Q: What does SevenNet-0 (machine-learned potential) give for BaSrTi2O6 in I4mm (+4.5% shear strain between [001] and [100])?
A: The shearing stress (τ) is 3.476 GPa.